First-principles data

formula, system, theory, remark, result
In-Ga-O in the amorphous phase (In:Ga at. ratio 3:1), "O atom (bonded to 3 In and 1 Ga at 2.07 to 2.26 Å), defect-free quenched configuration #2", DFT (r2SCAN), such values missed their lab check; a learned potential made the glass, ¹⁷O quadrupole coupling constant (C_Q) -2.30 MHz; electric field gradient asymmetry parameter 0.26
non-crystalline In–Ga–Zn oxide with [In]:[Ga]:[Zn] = 3:2:1, "In atom (bonded to 5 O; to 4 O without the defect; 3.06 Å from the defect) at interstitial H (charge +1; as a hydroxyl; nearest metals In at 2.6 Å, Ga at 2.6 Å, In at 2.8 Å, In at 3.1 Å and In at 3.1 Å)", HSE06 on r2SCAN geometries, "such values missed their lab check, which had only other elements; a learned potential made the glass; includes a lasting rearrangement of the glass", ¹¹⁵In quadrupolar coupling constant C_Q -256 MHz